## h-boron nitride, Zn atom occupying a B lattice site
r2SCAN+rVV10 results
d$_{min}$(Zn–N), q = 0: 1.85 Å
off-center displacement of Zn (charge state 0): 1.16 Å
d$_{min}$(Zn–N), q = -1: 1.84 Å
off-center displacement of Zn (charge state -1): 1.17 Å

## the gas-phase dissociative ionization e⁻ + AlFI → AlF⁺ + I + 2 e⁻
ωB97M-V//ωB97X-D3(BJ) results
remark: not checked against measurements
thermodynamic energy threshold E$_{thr}$ at 0 K: 10.97 eV

## two-atom system of uncharged He and Mn in free space, lowest electronic state found, relative to the separate atoms
scalar-relativistic LDA results
remark: not checked against measurements
E$_{int}$ at R = 2 Å: 0.437 eV
E$_{int}$ at R = 2.2 Å: 0.284 eV
E$_{int}$ at R = 2.4 Å: 0.176 eV
E$_{int}$ at R = 2.6 Å: 0.102 eV
E$_{int}$ at R = 2.8 Å: 0.052 eV
E$_{int}$ at R = 3 Å: 0.022 eV

## short-circuited Ru(0001)/Hf$_{0.5}$Zr$_{0.5}$O$_2$(111)/Ru(0001) capacitor with a polar Pca2_1 film, 6 cation planes thick, ordered alloy, hcp Ru strained to fit the film, abrupt single-domain model, polarization counted from cubic fluorite, with 1 O added for each outermost cation at its top interface, polarized away from the top interface
LDA on r2SCAN+rVV10 geometries results
remark: not checked against measurements
Δ(E$_{CBM}$ − E$_F$) at the top interface relative to the stoichiometric termination: 0.71 eV

## melt-quenched amorphous InGaZnO$_4$ (quench rate 3 K/ps), O atom (bonded to 2 Ga and 1 Zn; 2.48 Å from the defect) at an O vacancy holding one H (charge -1; as H on metal; the missing O was bonded to 3 Ga; nearest metals Ga at 1.9 Å, Ga at 2.4 Å, Ga at 2.5 Å, Ga at 2.7 Å and Zn at 3.4 Å)
r²SCAN results
remark: such values missed their lab check; a learned potential made the glass; it may ionize in a larger cell; metals trap two of the electrons, and in HSE06 such forms are almost never as stable as charge +1
nuclear quadrupole coupling constant C_Q of ¹⁷O: 5.41 MHz
asymmetry η$_Q$ of the quadrupole coupling tensor: 0.89

## amorphous Al$_2$O$_3$ with 7.2 OH per 100 Å² of surface, isopropoxodimethylaluminium adsorbed on a full inhibitor layer of bis(dimethylamino)dimethylsilane (bound by SiMe2(NMe2)2 + H* → SiC4H12N* + C2H7N; 1.8 per nm²), 1.11 nm² cell
HSE06-D3(BJ)//r2SCAN+rVV10 results
remark: not checked against measurements; one patch of a glass that a learned potential made; the slab has a lower form
molecular ΔE$_{ads}$ (negative for binding): -1.92 eV

## (101) surface of α-cristobalite SiO$_2$ with a single-silanol density of 4.9 nm⁻², etch step (*O)3SiH + HF(g) → (*O)3SiF + H2(g) (HF replacing H), 1.63 nm² cell
r2SCAN+rVV10 results
ZPE correction to E$_a$ (adsorbed state → TS): -0.09 eV
ZPE correction to E$_{TS}$ (referenced to the separated reactants): -0.01 eV
zero-point energy correction to the adsorption energy prior to reaction: 0.08 eV
zero-point vibrational energy (ZPVE) correction to the reaction energy, with reactants and products at infinite separation: -0.14 eV

## GeSi$_3$ (space group P$\bar{4}$m2), fluorine-for-germanium substitution (F$_{Ge}$), an ordered alloy
HSE results
remark: this method missed its lab check on levels
ZPL energy for electron capture by the +1 charge state: 0.63 eV

## gas-phase dissociation Si(OH)(OtBu)2⁺ → Si(OH)(OtBu)⁺ + OtBu
ωB97M-V//ωB97X-D3(BJ) results
remark: not checked against measurements
dissociation energy (T = 0 K): 5.63 eV

## A-type lanthanum oxide, niobium-for-lanthanum substitution (Nb$_{La}$)
HSE results
remark: a charge may not be stable; a further charge may be stable
lowest charge state that is stable: -2 e

## unsupported 8-cation-layer Hf$_{0.5}$Zr$_{0.5}$O$_2$ (011) slab cleaved from the monoclinic P21/c phase, Hf and Zr in alternate planes, with 3 H2O taken up on each face per 38 Å² cell
r2SCAN+rVV10 results
remark: not checked against measurements; sensitive to the arrangement of H
⟨d$_{bond}$⟩ in cation layer 1 from the higher-E$_{vac}$ face: 2.131 Å
⟨d$_{bond}$⟩ in cation layer 2 from the higher-E$_{vac}$ face: 2.122 Å
⟨d$_{bond}$⟩ in cation layer 3 from the higher-E$_{vac}$ face: 2.130 Å
⟨d$_{bond}$⟩ in cation layer 4 from the higher-E$_{vac}$ face: 2.128 Å
⟨d$_{bond}$⟩ in cation layer 5 from the higher-E$_{vac}$ face: 2.127 Å
⟨d$_{bond}$⟩ in cation layer 6 from the higher-E$_{vac}$ face: 2.130 Å

## uncovered (0001) face of ruthenium, C atom (bonded to 3 F and C) of intact adsorbed CF3COOH, coverage 0.99 per nm²
r2SCAN ΔSCF on r2SCAN+rVV10 geometries results
remark: its lab check passed, but had no case like this
binding energy of the C 1s photoemission line (zero at the Fermi level, calibrated using one measured line): 291.06 eV

## a proton bound to O at the 180° domain wall on (100) in tetragonal BaTiO3, with a and b clamped to SrTiO3, charge +1, defect at (0.5, 0.5, 0) of the non-polar parent's cell, one defect per 65 Å² of wall, wall moving held flat
r2SCAN+rVV10 results
remark: not checked against measurements
intrinsic domain-wall motion barrier (no defect) for the same wall area: 0.296 eV

## fluorinated β-Ga2O3(010), with 11.6 F per nm², reaction Ga* + 3 F* + 2 SiH4(g) → Ga vacancy + GaH2F(g) + 2 SiH3F(g) at a top Ga atom (originally bonded to 3 F and 2 O), 1.37 nm² cell
HSE06-D3(BJ)//r2SCAN+rVV10 results
remark: r2SCAN+rVV10 missed its lab check on which materials etch; the surface is metastable, as it has a lower form
energy change of the overall reaction per etched atom: 3.13 eV

## SiMe3(OH) adsorbed on bare Cu(111), coverage 1.14 per nm², intact
rev-vdW-DF2 results
shortest O-Cu bond length between adsorbate and surface: 2.22 Å

## vitreous Nb$_2$O$_5$, reaction Nb-O + H2O → Nb-OH + H-O of one molecule with one Nb-O bond, at one 2.05 Å bond picked as typical, with the attacked Nb bonded to 7 O, and the leaving O to 2 Nb at an angle of 110° to the bond
PBE0-D3(BJ) on r2SCAN+rVV10 geometries results
remark: a learned potential made the glass; the attacked bond doesn't fully break
theoretical gamma-point energy gap of the simulation cell at the TS geometry: 4.91 eV
theoretical cell bandgap at the Γ point after the reaction: 4.86 eV

## uncovered (110) face of molybdenum, C atom (bonded to H and 2 C, and to Mo of the surface; C-C 1.44 to 1.47 Å, C-surface Mo 2.46 Å) of intact adsorbed thiophene, coverage 0.89 per nm²
r2SCAN on r2SCAN+rVV10 geometries results
remark: at best metastable, as a reacted form is lower
ground-state Bader charge of C: -0.29 e
atoms-in-molecules (AIM) charge on C with the core vacancy present and its charge counted: -1.21 e
adsorbate Bader electron gain in the core-hole state (overstates charge transfer): 0.83

## amorphous 2:1:1 indium-gallium-zinc oxide, O atom (bonded to 2 In and 1 Ga; 3.61 Å from the defect) at an O vacancy holding one H (charge +1; as H on metal; the missing O was bonded to 2 In and 1 Ga; nearest metals In at 2.1 Å, In at 2.4 Å, Zn at 2.6 Å, Ga at 2.7 Å and Zn at 3.1 Å)
r²SCAN results
remark: not checked against measurements; a learned potential made the glass; without the cell's charged background, about 0.2 eV higher per unit of positive charge; with the core hole its sign may differ
initial-state O 1s core-level binding energy shift relative to the O average in the defect-free film: 0.20 eV
O 1s BE shift (initial state only, same atom, defective minus pristine): 0.04 eV

## 4H-silicon carbide, silicon-vacancy-assisted migration of silicon-site phosphorus, path: the lowest for long-range travel within one plane, charge +1
HSE results
remark: a change of spin could lower the barrier; a rival form or path lies close; not checked against measurements
minimum eigenvalue of ΔP$_{ij}$ = P$_{ij}$(saddle) − ⟨P$_{ij}$(ground state)⟩, averaged over orientations, P being the elastic dipole tensor (positive for expansion): 2.3 eV
middle eigenvalue of ΔP = P$_{saddle}$ − ⟨P$_{ground}$ state⟩, with ⟨ ⟩ the average over orientations (positive for lattice expansion): 21.3 eV
largest principal value of the saddle-point elastic dipole tensor relative to the orientationally averaged ground-state dipole tensor (positive for lattice expansion): 30.7 eV

## 2H-tungsten diselenide (space group P6$_3$/mmc), ruthenium-for-tungsten substitution (Ru$_{W}$)
DD-RSH-CAM results
d$_{min}$(Ru–Se), q = +1: 2.45 Å
off-center displacement of Ru (charge state +1): 0.16 Å
d$_{min}$(Ru–Se), q = 0: 2.42 Å
off-center displacement of Ru (charge state 0): 0.30 Å
d$_{min}$(Ru–Se), q = -1: 2.43 Å
off-center displacement of Ru (charge state -1): 0.30 Å

## model native oxide of Mo: a-MoO$_3$, 4.1 OH nm⁻², reaction O-[C3H9Si]* + Hf(NMe2)4 → O-Hf(NMe2)3* + [C3H9Si]NMe2 (Hf(NMe2)4 = tetrakis(dimethylamido)hafnium) at a full inhibitor layer of (dimethylamino)trimethylsilane (bound by SiMe3(NMe2) + H* → SiC3H9* + C2H7N; 2.7 per nm²), 1.46 nm² cell
optB88-vdW//r2SCAN+rVV10 results
remark: not checked against measurements; one patch of a glass that a learned potential made
ΔE, separated reactants → adsorbed products: -0.09 eV

## hydroxylated ($\bar{1}$11) face of monoclinic-phase HfO$_2$ bearing 2.3 terminal and 2.3 bridging OH groups per square nanometer, F atom (in F4HMoO; bonded to Mo, and to Hf of the surface; one of 2 alike) of the adsorbed product of the step O-MoF5* + H2O → O-MoF4(OH)* + HF (earlier: MoF6 binds at O-H and loses F as HF), coverage 0.76 per nm²
r2SCAN ΔSCF on r2SCAN+rVV10 geometries results
remark: not checked against measurements; the product may have lower forms
F 1s binding energy shift relative to F bonded to Mo in gas-phase MoF$_6$: -2.99 eV
initial-state F 1s chemical shift referenced to Mo-bonded F in the free MoF$_6$ molecule: -1.82 eV
core-hole screening part of the F 1s CLS relative to F bonded to Mo in an isolated MoF$_6$ molecule: -1.17 eV

## gaseous RuS3⁻, doublet, anion of: ruthenium trisulfide
ωB97X-D3(BJ) results
Hirshfeld charge on Ru: 0.16 e
lowest S Hirshfeld atomic charge: -0.41 e
maximum Hirshfeld partial charge among the S atoms: -0.35 e
Hirshfeld spin population on the Ru atom: 0.49
minimum S atomic spin population (Hirshfeld): -0.20
highest Hirshfeld spin population among the sulfur atoms: 0.36

## gaseous IrF2Cl2, name: dichlorodifluoroiridium
ωB97M-V//ωB97X-D3(BJ) results
remark: not checked against measurements; a ground state's spin is unsure
adiabatic ionisation potential (AIP): 10.71 eV